Calculated properties

When the etch step (*Si)3SiF + HF(g) + H2O(g) → (*Si)2SiF2 + *SiH + H2O(g) (HF breaking the Si-Si back bond, with H2O as the proton's relay) on Si(111) with every top Si atom bearing a single H (1.15 nm² supercell) is calculated with RPBE//r2SCAN+rVV10 (remark: not checked against measurements; other bonds change too), the reaction energy ΔE = E(separated products) − E(separated reactants) is -0.03 eV, the ΔE_rxn (separated reactants → adsorbed products, before desorption) is -0.04 eV and the E_des(product) is 0.01 eV.
When the gas-phase reaction PtMe2(cod) + H2O → PtMe(OH)(cod) + CH4 (cod: 1,5-cyclooctadiene) is calculated with transition-state theory on CCSD(T)//PBE0-D3(BJ) (remark: not checked against measurements; the barrier from the reactants' complex may be much higher), the log10 of the rate per molecule in s⁻¹ at a co-reactant partial pressure of 100 Pa and 200 °C is -13.0, the log10 of the rate per molecule in s⁻¹ at a co-reactant partial pressure of 100 Pa and 300 °C is -10.4 and the log10 of the rate per molecule in s⁻¹ at a co-reactant partial pressure of 100 Pa and 400 °C is -8.5.